Crystal	Case	Functional	Remark	Result
aqueous equilibrium [Zr(H2O)8]⁴⁺ + Cl⁻ ⇌ [ZrCl(H2O)7]³⁺ + H2O	-	r2SCAN-D4/SMD//B3LYP-D4 with no outer waters	the same calculation in ωB97M-V/SMD missed its lab check; the method's mean absolute error on like measurements is 8.8 log units	log₁₀ K_bind (25 °C) 8.8
displacement of 2 H2O from [Sn(H2O)5]²⁺(aq) by C2H6O7P2²⁻(aq) to form [Sn(C2H6O7P2)(H2O)3](aq)	ligand, in any protonation state: 1-hydroxyethane-1,1-diphosphonate	ωB97M-V/SMD//B3LYP-D4 with no outer waters	this method missed its lab check; the method's mean absolute error on like measurements is 8.1 log units	log₁₀ K_bind (25 °C) 19.4; standard Gibbs free energy of reaction at 25 °C -110.7 kJ/mol